## Sr2OTe [#129], substitutional phosphorus on the tellurium site, 1 of 8 replaced
r²SCAN results
a-axis lattice constant: 4.773 angstrom
c-axis lattice parameter: 9.466 angstrom
average nearest-neighbor distance at the 14-coordinate dopant site: 3.658 angstrom
ΔV/V (per-atom volumes): -1.053 %

## orthorhombic nickel germanide
DFT-LDA results
remark: doubtful: it includes the strain energy of another functional's geometry
ΔHf: -0.37 eV/atom

## VPtSe3Te [#6], sheet, 2-layer stack
optB86b-vdW results
remark: doubtful
WF: 5.11 eV

## Pt3Ag2 [#166]
r2SCAN+SOC results
DOS near EF (about ±0.2 eV): 0.713 states/eV per atom